DFT results

r2SCAN+U run on NaMg7GeV15O32 (P1) finished: shear modulus = 67 GPa, Young's modulus = 177 GPa
r2SCAN meta-GGA run on V₃GaO₉ (P6₃/m) finished: theoretical band gap = 3.15 eV
r2SCAN meta-GGA run on Pt₃Ni₂ (I4/mmm) finished: magnetic moment = 0.60 μB/atom
r2SCAN meta-GGA run on Mn₂Si (Cmcm) finished: formation energy = -0.30 eV/atom